Compound  System  Method  Shortest Al-As bond length between adsorbate and surface [Å]  Largest Al-C bond length change upon adsorption [Å]
Me3Al on the unpassivated InAs(110) surface  coverage 0.64 per nm², intact  r²SCAN+rVV10  2.61  0.066